First-principles data

| Formula | System | Theory | Remark | Result |
|---|---|---|---|---|
| surface decomposition of CH3N* to CH2N* + H* on the Al termination of NiAl(100) | - | optB88-vdW//rev-vdW-DF2 | the same calculation in rev-vdW-DF2 missed its lab check | activation barrier from the adsorbed reactant 0.41 eV |
| reaction MoH2Cp2* → MoH2(cyclo[CCHCHCHCH])(Cp)* + H* on Mo(321) precovered with 10.8 NH per nm² | surface cell area 1.67 nm² | rev-vdW-DF2 | this method missed its lab check on clean surfaces' barriers; a pose with a barely broken bond is lower; an adsorbed state may be short-lived | activation barrier from the adsorbed reactant 0.97 eV |
| elementary step (CH3)2NNH2* → CH3N(CH2)NH2* + H* on PF3-covered Ir(111) with 2.9 preadsorbed PF3 per nm² | surface cell area 1.03 nm² | r2SCAN+rVV10//rev-vdW-DF2 | the same calculation in rev-vdW-DF2 missed its lab check on clean surfaces' barriers | activation barrier from the adsorbed reactant 0.90 eV; energy of the transition state less that on the clean surface, both relative to the gas 0.06 eV |
| reaction Rh(acac)(cod)* → Rh(cyclo[CH2CH2CHCHCH2CHCHCH])(acac)* + H* on Rh(211) precovered with 5.6 CH3 per nm² | 1.78 nm² cell, acac: acetylacetonate, cod: 1,5-cyclooctadiene | rev-vdW-DF2 | this method missed its lab check on clean surfaces' barriers | activation barrier from the adsorbed reactant 1.11 eV; energy of the transition state relative to the gas-phase reactant 0.13 eV |